Calculated properties

ordered SnS1.25Se0.75 (Cm), under biaxial strain of -0.8% in the (001) plane | DFT-PBEsol | maximum first-shell bond length around tin 2.697 Å | out-of-plane strain normal to (001) 0.344 %
SnGeSi4 (Imm2), -1.5% biaxial strain in the (001) plane | DFT-PBEsol | maximum first-shell bond length around tin 2.539 Å | out-of-plane strain normal to (001) 1.226 %
Cu3 Sn1 (Pmmn) | DFT-PBE | maximum first-shell bond length around tin 2.810 Å
Cd1 O4 Sn1 Zn1 (Pmma), uniaxial strain ε = +1.5% along [001] | DFT-PBEsol | maximum first-shell bond length around tin 2.145 Å | average Poisson strain -0.520 %
SnSiO4 (Cmmm), -0.75% biaxial strain in the (010) plane | DFT-PBEsol | maximum first-shell bond length around tin 2.082 Å | out-of-plane strain normal to (010) 0.173 %
ordered Sn1.5Ge1.5N4 (Pm), under biaxial strain of +3% in the (001) plane | DFT-PBEsol | maximum first-shell bond length around tin 2.078 Å | out-of-plane strain normal to (001) -2.411 %
Ba2TiSnO6 (Pmm2), at 12 GPa | DFT-PBE | maximum first-shell bond length around tin 2.072 Å | relative volume change -7.540 %
AuCu3Sn4 (C2/m), -0.75% biaxial strain in the (001) plane | DFT-PBEsol | maximum first-shell bond length around tin 2.799 Å